| Compound | Case | Theory | Remark | Result |
|---|---|---|---|---|
| SiH2(NEt2)2 adsorbed on amorphous InGaZnO4 with 6.9 OH per nm² | molecularly adsorbed at 0.43 per nm² | r²SCAN+rVV10 | one small patch, and a learned potential made the glass; the surface is metastable, as it has a lower form; at best metastable, as a reacted form is lower in r2SCAN+rVV10; a bond of the surface opens | deformation energy of the surface 2.09 eV; deformation energy of the adsorbate 2.63 eV; interaction energy of the deformed adsorbate and surface -6.44 eV; nonlocal dispersion term of the adsorption energy -0.70 eV |
| SiCl4 on a GaN(10-10) slab terminated by one OH per top Ga atom and one H per top N atom | molecularly adsorbed at 1.01 per nm² | r²SCAN+rVV10 | at best metastable, as a reacted form is lower in r2SCAN+rVV10 | deformation energy of the surface 1.10 eV; deformation energy of the adsorbate 3.22 eV; interaction energy of the deformed adsorbate and surface -5.06 eV; nonlocal dispersion term of the adsorption energy -0.50 eV; zero-point energy change on adsorption 0.01 eV; highest harmonic wavenumber of the adsorbate 495 cm-1 |
| Hf(NMe2)4 adsorbed on bare Ge(100), with buckled dimers (p(2×2)) | molecularly adsorbed at 0.78 per nm² | r²SCAN+rVV10 | - | deformation energy of the surface 0.57 eV; deformation energy of the adsorbate 2.38 eV; interaction energy of the deformed adsorbate and surface -5.87 eV; nonlocal dispersion term of the adsorption energy -0.89 eV |
| AlMe2Cl adsorbed on Si0.5Ge0.5(100)-(2×1), with one H on each dimer atom | molecularly adsorbed at 0.82 per nm² | r²SCAN+rVV10 | one random arrangement of the alloy | deformation energy of the surface 0.07 eV; deformation energy of the adsorbate 0.11 eV; interaction energy of the deformed adsorbate and surface -0.82 eV; nonlocal dispersion term of the adsorption energy -0.31 eV |
| MeSH adsorbed on Si(100)-(2×1), with one Cl on each dimer atom | molecularly adsorbed at 0.85 per nm² | r²SCAN+rVV10 | - | deformation energy of the surface 0.00 eV; deformation energy of the adsorbate 0.00 eV; interaction energy of the deformed adsorbate and surface -0.23 eV; nonlocal dispersion term of the adsorption energy -0.13 eV; zero-point energy change on adsorption 0.02 eV; highest harmonic wavenumber of the adsorbate 3138 cm-1 |
| N2H4 adsorbed on β-Si3N4(0001) with 6.0 NH2 and 6.0 NH per nm² | coverage 0.67 per nm², intact | r²SCAN+rVV10 | - | deformation energy of the surface 0.06 eV; deformation energy of the adsorbate 0.01 eV; interaction energy of the deformed adsorbate and surface -0.51 eV; nonlocal dispersion term of the adsorption energy -0.16 eV; zero-point energy change on adsorption 0.05 eV; highest harmonic wavenumber of the adsorbate 3528 cm-1 |
| ClF3 on Ir(111) precovered with 0.25 ML O in fcc sites, (2×2) cell | molecularly adsorbed at 0.98 per nm² | r²SCAN+rVV10 | partly dissociated, with a bond stretched by over 18%; at best metastable, as a reacted form is lower in r2SCAN+rVV10 | deformation energy of the surface 0.19 eV; deformation energy of the adsorbate 1.01 eV; interaction energy of the deformed adsorbate and surface -2.15 eV; nonlocal dispersion term of the adsorption energy -0.30 eV; zero-point energy change on adsorption 0.00 eV; highest harmonic wavenumber of the adsorbate 638 cm-1 |
| SiCl4 adsorbate on a clean GaP(110) substrate | molecularly adsorbed at 0.80 per nm² | r²SCAN+rVV10 | at best metastable, as a reacted form is lower in r2SCAN+rVV10 | deformation energy of the surface 0.02 eV; deformation energy of the adsorbate 0.02 eV; interaction energy of the deformed adsorbate and surface -0.54 eV; nonlocal dispersion term of the adsorption energy -0.33 eV; zero-point energy change on adsorption 0.01 eV; highest harmonic wavenumber of the adsorbate 621 cm-1 |
| Mo(NMe2)4 adsorbed on α-cristobalite SiO2(101) with 4.9 single silanols per nm² | coverage 0.61 per nm², intact | r²SCAN+rVV10 | - | deformation energy of the surface 0.22 eV; deformation energy of the adsorbate 0.11 eV; interaction energy of the deformed adsorbate and surface -1.27 eV; nonlocal dispersion term of the adsorption energy -0.48 eV |
| CH3F adsorbed on amorphous Al2O3 with 7.2 OH per nm² | coverage 0.90 per nm², intact | r²SCAN+rVV10 | one small patch, and a learned potential made the glass; the surface is metastable, as it has a lower form | deformation energy of the surface 0.22 eV; deformation energy of the adsorbate 0.04 eV; interaction energy of the deformed adsorbate and surface -0.91 eV; nonlocal dispersion term of the adsorption energy -0.15 eV; zero-point energy change on adsorption 0.05 eV; highest harmonic wavenumber of the adsorbate 3183 cm-1 |
| HF-adsorbed hydroxylated m-ZrO2 (-111) surface, 4.5 bridging OH groups/nm² | molecularly adsorbed at 0.75 per nm² | r²SCAN+rVV10 | at best metastable, as a reacted form is lower in r2SCAN+rVV10 | deformation energy of the surface 0.52 eV; deformation energy of the adsorbate 0.54 eV; interaction energy of the deformed adsorbate and surface -2.05 eV; nonlocal dispersion term of the adsorption energy -0.11 eV; zero-point energy change on adsorption 0.05 eV; highest harmonic wavenumber of the adsorbate 1492 cm-1 |
| imidazole adsorbed on hydroxylated anatase TiO2(001), with 4.7 terminal OH per nm² | coverage 0.78 per nm², intact | r²SCAN+rVV10 | the real surface's reconstruction is left out | deformation energy of the surface 0.62 eV; deformation energy of the adsorbate 0.04 eV; interaction energy of the deformed adsorbate and surface -1.85 eV; nonlocal dispersion term of the adsorption energy -0.31 eV |
| SiH3(NMe2) adsorbed on fluorinated bixbyite Y2O3(111), with 3.1 bridging F per nm² | molecularly adsorbed at 0.52 per nm² | r²SCAN+rVV10 | - | deformation energy of the surface 0.58 eV; deformation energy of the adsorbate 2.02 eV; interaction energy of the deformed adsorbate and surface -4.08 eV; nonlocal dispersion term of the adsorption energy -0.43 eV |
| NH on the Ru(0001) surface covered by one monolayer of H occupying fcc threefold hollows | molecularly adsorbed at 0.99 per nm² | r²SCAN+rVV10 | at best metastable, as a reacted form is lower in r2SCAN+rVV10; a bond of the surface opens | deformation energy of the surface 1.05 eV; deformation energy of the adsorbate 0.02 eV; interaction energy of the deformed adsorbate and surface -4.95 eV; nonlocal dispersion term of the adsorption energy -0.15 eV; zero-point energy change on adsorption 0.20 eV; highest harmonic wavenumber of the adsorbate 3499 cm-1 |
| RuCp2 adsorbed on TiN(111), with a full layer of O in the places of the next N | molecularly adsorbed at 1.08 per nm² | r²SCAN+rVV10 | an idealized termination; a bond of the surface opens | deformation energy of the surface 1.63 eV; deformation energy of the adsorbate 0.29 eV; interaction energy of the deformed adsorbate and surface -2.63 eV; nonlocal dispersion term of the adsorption energy -0.49 eV |
| freestanding MoS2 monolayer with adsorbed SiCl2 | molecularly adsorbed at 0.72 per nm² | r²SCAN+rVV10 | - | deformation energy of the surface 0.01 eV; deformation energy of the adsorbate 0.01 eV; interaction energy of the deformed adsorbate and surface -0.53 eV; nonlocal dispersion term of the adsorption energy -0.28 eV; zero-point energy change on adsorption 0.02 eV; highest harmonic wavenumber of the adsorbate 471 cm-1 |
| Hf(OtBu)4 adsorbed on bare Mo(110) | molecularly adsorbed at 0.65 per nm² | r²SCAN+rVV10 | - | deformation energy of the surface 0.52 eV; deformation energy of the adsorbate 4.13 eV; interaction energy of the deformed adsorbate and surface -7.83 eV; nonlocal dispersion term of the adsorption energy -1.90 eV |
| Co(CO)3(NO)(ads) on a-HfO2, OH site density 6.7 /nm² | molecularly adsorbed at 0.84 per nm² | r²SCAN+rVV10 | one small patch, and a learned potential made the glass | deformation energy of the surface 0.03 eV; deformation energy of the adsorbate 0.06 eV; interaction energy of the deformed adsorbate and surface -0.78 eV; nonlocal dispersion term of the adsorption energy -0.45 eV |
| Zr(NEtMe)4 adsorbed on fluorinated wurtzite ZnO(10-10), with 11.9 F per nm² | molecularly adsorbed at 0.50 per nm² | r²SCAN+rVV10 | the surface is metastable, as it has a lower form; a bond of the surface opens | deformation energy of the surface 2.13 eV; deformation energy of the adsorbate 1.37 eV; interaction energy of the deformed adsorbate and surface -6.54 eV; nonlocal dispersion term of the adsorption energy -0.94 eV |
| HfBr4 on clean W(110) | molecularly adsorbed at 0.88 per nm² | r²SCAN+rVV10 | at best metastable, as a reacted form is lower in r2SCAN+rVV10 | deformation energy of the surface 0.51 eV; deformation energy of the adsorbate 2.99 eV; interaction energy of the deformed adsorbate and surface -7.14 eV; nonlocal dispersion term of the adsorption energy -0.97 eV; zero-point energy change on adsorption 0.01 eV; highest harmonic wavenumber of the adsorbate 232 cm-1 |
| SiH2(NEt2)2 adsorbed on bare Cu(111) | molecularly adsorbed at 0.67 per nm² | r²SCAN+rVV10 | - | deformation energy of the surface 0.14 eV; deformation energy of the adsorbate 1.15 eV; interaction energy of the deformed adsorbate and surface -3.08 eV; nonlocal dispersion term of the adsorption energy -0.91 eV |
| SiH3(NMe2) adsorbed on bare C54-TiSi2(001) | molecularly adsorbed at 0.64 per nm² | r²SCAN+rVV10 | the thin slab distorts; the surface is metastable, as it has a lower form | deformation energy of the surface 0.41 eV; deformation energy of the adsorbate 3.02 eV; interaction energy of the deformed adsorbate and surface -5.14 eV; nonlocal dispersion term of the adsorption energy -0.45 eV |
| SiH2Cl2 on amorphous Si2N2O with 1.7 NH2/nm², 3.4 OH/nm² and 3.4 NH/nm² | molecularly adsorbed at 0.85 per nm² | r²SCAN+rVV10 | one small patch, and a learned potential made the glass; the surface is metastable, as it has a lower form | deformation energy of the surface 0.02 eV; deformation energy of the adsorbate 0.04 eV; interaction energy of the deformed adsorbate and surface -0.56 eV; nonlocal dispersion term of the adsorption energy -0.27 eV; zero-point energy change on adsorption 0.03 eV; highest harmonic wavenumber of the adsorbate 2328 cm-1 |
| octafluorocyclobutane adsorbed on bare Pt(111) | molecularly adsorbed at 0.94 per nm² | r²SCAN+rVV10 | - | deformation energy of the surface 0.00 eV; deformation energy of the adsorbate 0.01 eV; interaction energy of the deformed adsorbate and surface -0.49 eV; nonlocal dispersion term of the adsorption energy -0.39 eV |